Calculated properties

At the rev-vdW-DF2 level, Rh(cyclo[CH2CH2CHCHCH2CHCHCH])Cp adsorbed on Rh(100) (remark: an adsorbate's ring lies on the surface, and has nearly left its metal) shows a total net Bader charge summed over the adsorbate atoms of -0.28 e, a work-function difference between the surface with and without the adsorbate, one adsorbate per 1.82 nm² of -1.07 eV and a harmonic ν$_{max}$ of the adsorbate of 3101 cm^-1.
At the HISS level, a Mg–Si defect pair ($\mathrm{Mg_{Si}}$–$\mathrm{Si_{N}}$) in β-N$_{4}$Si$_{3}$ [P6$_{3}$/m] (N site in a shell of 3 Si, mean radius 1.74 Å, charge states -1 and -2 with net moments of 0 μB and 1 μB respectively, the -1 state being metastable) (remark: this method missed its lab check) shows a (−/2−) thermodynamic transition level above the valence band edge of 4.32 eV and a (−/2−) thermodynamic transition level below the conduction band edge of 2.30 eV.
At the PBEsol on HSE06 geometries level, a Ca–N defect pair ($\mathrm{Ca_{Y}}$–$\mathrm{N_{O}}$) in C-type O$_{3}$Y$_{2}$ (charge +2, spin 1, on the Y site with 6 O at a mean 2.28 Å, about C1 symmetry, nucleus: Y with 5 O at 2.16 to 2.31 Å and 1 N at 2.70 Å, 2.7 Å from the atom with the most spin) shows an integrated spin magnetization in the atom's Voronoi volume of 0.016 electrons.
According to LC-ωPBE-D3(BJ)/SMD//B3LYP-D4, the oxidation of the Ge–H bond in the SiGe cluster model Ge(SiH$_{3}$)$_{2}$(OH)–H by HO$_{2}$⁻ in water (3 extra explicit waters, c(etchant) = 1 mol/L, oxidation in one step) (remark: this method missed its lab check; the change with temperature is unreliable; ωB97M-V's barriers for Ge and SiGe are far above those from measured etch rates) has a log10 of the Eyring rate constant per bond (s⁻¹) at 80 °C and 1 M etchant of -9.1.
According to DFT-r2SCAN, the Mn-Ti complex formed by replacing two Al atoms with one Mn and one Ti in Al [Fm$\bar{3}$m] (separated by 2.89 Å in a supercell with 108 lattice sites, nominal site-to-site distance 2.82 Å, 4 host atoms adjacent to both, local moments oppositely aligned) has a V$_{rel}$(pair) − ΣV_rel(isolated defects) of 0.6 Å3, a maximum host-atom displacement of 0.06 angstrom, a q$_{Bader}$(Mn) of -0.39 e, a d$_{min}$(Mn-Al) of 2.74 angstrom, an off-centre shift of manganese relative to its lattice site of 0.05 angstrom and a q$_{Bader}$(Ti) of 0.92 e.
According to r2SCAN+rVV10, the reaction Si-H* + Sb(NMe2)3 → Si-Sb(NMe2)2* + HNMe2 (ligand exchange on a hydrogen-ended surface) on Si(100)-(2×1)-H with singly H-terminated dimer atoms (cell cross-section 1.18 nm² parallel to the surface) (remark: not checked against measurements; includes a rearrangement after desorption) has an energetic span δE, max(E$_{j}$ − E$_{i}$) with state j after state i, desorption included of 0.50 eV.
At the LAK on r2SCAN geometries level, an O atom (bonded to 2 In and 2 Zn; 3.80 Å from the defect) at an O vacancy (charge 0; the missing O was bonded to 1 Ga and 3 Zn; nearest metals Zn at 1.2 Å, Ga at 1.9 Å, Zn at 2.3 Å, Zn at 2.6 Å and Zn at 3.6 Å) in amorphous In-Ga-Zn oxide (In:Ga:Zn = 2:1:2) (remark: such values missed their lab check; a learned potential made the glass) shows a C_Q (e²qQ/h) of ¹⁷O of -1.21 MHz.
At the PBEsol ΔSCF on r2SCAN+rVV10 geometries level, a surface O atom (bonded to H and 2 La, and to Zr of the adsorbate; donating an H bond to O; 0.1 Å below the adsorbate-free surface's top heavy atom) beside the adsorbed product of the step O-H* + O-Zr(C5H5)(NMe2)2* → (O)2Zr(C5H5)(NMe2)* + HNMe2 (earlier: ZrCp(NMe2)3 binds at O-H and loses NMe2 as HNMe2) on La$_{2}$O$_{3}$(0001) (hexagonal, hydroxylated, 10.0 OH/nm²) (surface coverage 0.83 nm⁻²) (remark: its lab check passed, but had no case like this; one of several forms of this termination; the surface is metastable, as it has a lower form; the substrate's O line converged slowly; the product may have lower forms; a little less sure, as it converged slowly) shows an O 1s binding energy shift relative to the substrate peak of 2.30 eV.
At the DD-r2SCAN level, Ge on C's site next to interstitial H in C [Fd-3m] (net spin 1 μB at charge 0 and 0 μB at charge -1, in a metastable form at charge 0) (remark: the pair isn't bound at some charges; such values missed their lab check) shows a relaxation energy in charge state 0, from the equilibrium geometry of charge state -1 of 0.15 eV, a Huang–Rhys factor for lattice relaxation after the charge-state change -1 → 0, evaluated in charge state 0 of 1.8, an energy of the effective phonon mode at charge 0, 1D configuration coordinate for the 0/-1 transition of 79 meV, a relaxation energy in charge state -1, from the equilibrium geometry of charge state 0 of 0.16 eV, a Huang–Rhys factor for lattice relaxation after the charge-state change 0 → -1, evaluated in charge state -1 of 1.9 and an energy of the effective phonon mode at charge -1, 1D configuration coordinate for the 0/-1 transition of 84 meV.
According to r2SCAN+rVV10, the etch step (*AsH)(*Cl)GaCl2 → the surface without it + GaCl3(g) (GaCl3 leaving; once the site has reacted with 3 HCl) on pristine In$_{0.5}$Ga$_{0.5}$As(110) (computational cell spanning 1.46 nm² in the surface plane) (remark: not checked against measurements; the alloy is an ordered stand-in) has a reaction energy E$_{rxn}$ with the separated products as the final state of 1.62 eV.
According to r2SCAN+rVV10, a free-standing HfO$_{2}$ slab (parent phase: polar orthorhombic Pca21, orientation: (001), cation layers: 6) (c-axis polarization, 1×2 cell (52 Å²) containing 1 O vacancy and 2 Nd in place of Hf, the dopants in the outermost cation plane on the P− side, with 2 OH⁻ adsorbed on P+ and 2 H⁺ on P−) (remark: not checked against measurements) has a mean change on doping in the bond vectors of cation layer 1, counted from the polarization's positive face of 0.01 angstrom, a mean change on doping in the bond vectors of cation layer 2, counted from the polarization's positive face of 0.02 angstrom, a mean change on doping in the bond vectors of cation layer 3, counted from the polarization's positive face of 0.04 angstrom, a mean change on doping in the bond vectors of cation layer 4, counted from the polarization's positive face of 0.17 angstrom, a mean change on doping in the bond vectors of cation layer 5, counted from the polarization's positive face of 0.45 angstrom and a mean change on doping in the bond vectors of cation layer 6, counted from the polarization's positive face of 0.97 angstrom.
According to DD-r2SCAN, a W–Y defect pair ($\mathrm{W_{Hf}}$–$\mathrm{Y_{Hf}}$) in m-HfO$_{2}$ (most stable geometry for each charge state) (remark: not checked against measurements) has an algebraically smallest eigenvalue of P$_{ij}$, the elastic dipole tensor, in the +1 charge state with E$_{F}$ at the valence-band edge (positive if the crystal expands) of -1.7 eV, a middle eigenvalue of the elastic dipole tensor, charge state +1, E$_{F}$ at the valence band maximum (positive for lattice expansion) of 1.9 eV and an elastic dipole tensor, max. principal value (q = +1, E$_{F}$ at VBM, > 0 for expansion) of 4.1 eV.
According to LAK with a full core hole on r2SCAN geometries, an O atom (neighbours Ga at 1.94 Å (which has 5 O), Ga at 2.08 Å (6 O), In at 2.14 Å (6 O), In at 2.29 Å (6 O)) in amorphous In-Ga-Zn oxide (In:Ga:Zn = 3:2:1) (defect-free, quenched sample 5, 1 eV broadening, energy scale calibrated to ZnO's measured peak) (remark: not checked against measurements; a learned potential made the glass) has a cross section at the 1st of 3 maxima in the O K-edge NEXAFS spectrum of 1.07 Mb, a X-ray absorption cross-section σ at the 2nd of 3 O K-edge peaks of 0.90 Mb and an O K-edge XAS peak height (absolute cross section, 3rd of 3 peaks) of 0.95 Mb.
According to r2SCAN+rVV10, an individual silicon adatom on the surface of monolayer 1T-HfSe$_{2}$ (remark: not checked against measurements; may depend on the cell and k-mesh) has an adatom binding energy relative to the free atom (negative = bound) of -2.298 eV.
At the DFT-r2SCAN level, an O atom (bonded to 2 In, 1 Ga and 1 Zn; 2.62 Å from the defect) at interstitial H (charge -1; as a hydroxyl; nearest metals Zn at 2.6 Å, Zn at 2.6 Å, In at 2.6 Å, In at 2.8 Å and In at 2.8 Å) in a-InGaZnO (In:Ga:Zn = 2:1:3) (remark: such values missed their lab check; a learned potential made the glass; it may ionize in a larger cell; metals trap two of the electrons, and in HSE06 such forms are almost never as stable as charge +1; includes a lasting rearrangement of the glass) shows a C_Q (e²qQ/h) of ¹⁷O of -3.36 MHz and an asymmetry parameter η of the electric field gradient tensor of 0.77.
At the LAK on r2SCAN geometries level, an O atom (bonded to 1 Ga and 3 Zn; 2.71 Å from the defect) at an O vacancy holding one H (charge +1; as H on metal; the missing O was bonded to 1 Ga and 2 Zn; nearest metals Zn at 1.7 Å, Zn at 1.9 Å, Ga at 2.4 Å, Zn at 2.8 Å and Zn at 2.8 Å) in amorphous Ga-Zn oxide (Ga:Zn = 1:5) (remark: such values missed their lab check; a learned potential made the glass) shows a C_Q (e²qQ/h) of ¹⁷O of -2.85 MHz.
At the DFT-HSE06 level, C on O's site next to Fe on Ga's site in β-Ga2O3 [C2/m] (charge +3, spin 2, on the Ga site with 6 O at a mean 2.00 Å and the O site with 3 Ga at a mean 1.87 Å, about Cs symmetry, nucleus: Fe with 3 O at 1.97 to 2.15 Å and 1 C at 2.49 Å, part of the defect and with the most spin) (remark: transition-metal guests' couplings missed their lab check; the orbital term is left out, and may be large) shows a principal value of A(⁵⁷Fe) closest to zero of 3.07 MHz, a ⁵⁷Fe hyperfine principal value of intermediate magnitude of -14.5 MHz, a largest-magnitude principal value of the ⁵⁷Fe hyperfine tensor of -15.9 MHz and a core polarisation contribution to the ⁵⁷Fe Fermi contact coupling of -30.1 MHz.
At the RPBE//r2SCAN+rVV10 level, the reaction Al(CH3COO)3* → Al vacancy + Al(CH3COO)3(g) at a top Al atom (originally bonded to 3 F and 3 O) on fluorinated α-Al2O3(0001), with 10.2 F per nm² (in a rebuilt form of the surface, 1.37 nm² cell) (remark: not checked against measurements; the surface has many rebuilt forms, and lower ones may exist) shows an etch product desorption energy of 2.94 eV.
According to DFT-HSE06, C on O's site next to Y on Zr's site in HfZrO4 [Pc] (polar orthorhombic phase, Hf and Zr in alternate (001) planes, charge 0, spin 1/2, on the O site with 2 Hf and 1 Zr at a mean 2.11 Å, about C1 symmetry, nucleus: O with 1 Zr at 2.00 Å, 1 Hf at 2.05 Å and 1 Y at 2.28 Å, 2.81 Å from the atom with the most spin) (remark: this charge is never the stable one) has a PAW-sphere p spin population of the atom of 0.009 electrons.
According to DFT-HSE06, N_O near the a-HfO$_{2}$/a-InGaZn$_{4}$O$_{7}$ interface (1.9 Å into the amorphous InGaZn4O7 from interface 2, at a site bonded to 1 Ga + 1 In + 2 Zn, Fermi level at the VBM of amorphous InGaZn4O7, against N2 molecules and O2 molecules) (remark: one site in one model; a nearby site is lower; a lower state of another sort isn't counted; includes a wider rearrangement of the stack; not converged with the cell's size; not checked against measurements) has a defect formation energy in charge state +5 of -5.28 eV and a defect formation energy in charge state +4 of -3.13 eV.
According to binary-encounter-Bethe (BEB) theory on G0W0 levels//ωB97X-D3(BJ), gaseous WF5(SH) (name: pentafluoro(sulfanyl)tungsten) (remark: not checked against measurements) has a k$_{iz}$ (Maxwellian, T$_{e}$ = 2 eV) of 1.1e-16 m³/s, a k$_{iz}$ (Maxwellian, T$_{e}$ = 3 eV) of 1.2e-15 m³/s, a k$_{iz}$ (Maxwellian, T$_{e}$ = 5 eV) of 1e-14 m³/s and a k$_{iz}$ (Maxwellian, T$_{e}$ = 10 eV) of 6.7e-14 m³/s.
According to ωB97M-V//r2SCAN+rVV10 with a CCSD(T) cluster correction, the reaction O-Si(OMe)3* + H2O → O-Si(OH)(OMe)2* + MeOH (co-reactant's ligand exchange; following O-H* + Si(OMe)4 → O-Si(OMe)3* + MeOH; the grafted Si is bonded to one O of the surface) on amorphous SiO$_{2}$ with 4.1 OH groups per square nanometer (cell cross-section 1.45 nm² parallel to the surface) (remark: r2SCAN+rVV10 missed its lab check on barriers; a higher saddle may lie on the way; one patch of a glass that a learned potential made) has an E$_{a}$ (relative to the adsorbed state) of 1.18 eV, a transition-state energy relative to the separated reactants of 0.75 eV and a reverse activation barrier measured from the adsorbed final state of 0.80 eV.
At the DFT-PBEsol level, Ga-doped Σ3 (111)[1$\bar{1}$0] symmetric tilt grain boundary in bcc Mo (1 solute atom per 0.69 nm²) (remark: only its sign in r2SCAN was checked against measurements) shows a change in Griffith work of interfacial separation per solute atom (Rice-Wang, negative if embrittling), solute kept at the site where cleavage finds it of -0.09 eV.
At the DFT-r2SCAN level, a Fe interstitial ($\mathrm{Fe_{i}}$) in GaN (+3 charge state with 5 unpaired e⁻) shows an on-site force constant of Fe along the softest direction of 13.6 eV/Å², a Fe self-force constant in the principal direction of intermediate stiffness of 19.0 eV/Å² and an on-site force constant of Fe along the stiffest direction of 19.0 eV/Å².